Calculated properties

Within r²SCAN, HfWSi$_{2}$C$_{4}$ (#156) (P3m1 order with 20% unlike pairs) is found to have a density of electronic states g(E) within roughly 0.4 eV on either side of the Fermi level of 0.336 states/eV per atom.

AlAsO$_{4}$ (#20) (-3% biaxial strain in the (001) plane, other dimensions held) was studied in LDA, where its harmonic mean of the directional hole effective masses equals 2.574 m_e.

Nb$_{2}$Ti$_{3}$Cu$_{4}$ (#164) was studied in r²SCAN, where its theoretical density equals 7.212 g/cm^3, its average nearest-neighbour interatomic distance equals 2.574 angstrom, its lattice parameter a equals 4.386 angstrom, its unit-cell parameter c equals 8.065 angstrom and its mean distance between the copper site and the 8 closest atoms equals 2.662 angstrom.

Within SCAN, ordered YAl$_{1.5}$Ga$_{0.5}$N$_{3}$ (#99) (at 5 GPa) is found to have a density of electronic states g(E) within roughly 0.4 eV on either side of the Fermi level of 0.050 states/eV per atom.

Within PBEsol, In$_{3}$ScO$_{6}$ (#148) (on the lattice of Y3ScO6) is found to have a Θ$_{D}$ (elastic) of 414.6 K.

UNiGa$_{5}$ (#123) was studied in PBEsol+SOC (remark: not the ground state; doubtful), where its largest on-site spin moment equals 0.527 Bohr magnetons.

CrPt2Sn (Fm-3m) was studied in HLE17 (remark: not the ground state), where its calculated band gap E$_{g}$ equals 0.00 eV.

Within r²SCAN, La$_{3}$BiSe$_{2}$ (#164) (+1.5% biaxial strain in the (0001) plane, other dimensions held) is found to have a density of electronic states g(E) within roughly 0.2 eV on either side of the Fermi level of 0.507 states/eV per atom, a total energy per atom referenced to zero strain of 6.072 meV per atom and an avg. in-plane stress (+ = tension) of 2.027 GPa.

Within LDA, RbTaCl6 (R-3m) (remark: doubtful: the result may owe much to the strain of another method's geometry) is found to have a harmonic mean of the directional hole effective masses of 2.114 m_e.

HfMoWN$_{3}$ (#44) (at 2.5 GPa) was studied in HSE06, where its calculated band gap E$_{g}$ equals 0.00 eV.

In experiments on HfCo2Ga (Fm-3m), a = 6.032 Å (L2_1). HfCo$_{2}$Ga (#225) was studied in PBEsol, where its lattice parameter a equals 5.939 angstrom, its theoretical density equals 11.61 g/cm^3 and its average nearest-neighbour interatomic distance equals 2.572 angstrom.

Within EAM (force field), Ta$_{7}$W (#65) (+1% uniaxial strain along [100]) is found to have a total energy per atom referenced to zero strain of 0.843 meV per atom and a uniaxial normal stress (compression negative) of 1.537 GPa.

Within r²SCAN, Co$_{2}$Pd$_{2}$Cu (#107) is found to have a V/N of 12.7 Å³/atom.

NiAs-type BaO (#194) (-1% biaxial strain in the (10-10) plane) was studied in LDA, where its total energy per atom referenced to zero strain equals 1.766 meV per atom and its avg. in-plane stress (+ = tension) equals -1.487 GPa.

Within r²SCAN, Pb$_{3}$Cd$_{2}$Se$_{5}$ (#166) is found to have a formation energy from the elements of -0.66 eV atom⁻¹.

Within HSE06, AlB$_{3}$N$_{3}$As (#6) is found to have a density of electronic states g(E) within roughly 0.2 eV on either side of the Fermi level of 0.101 states/eV per atom.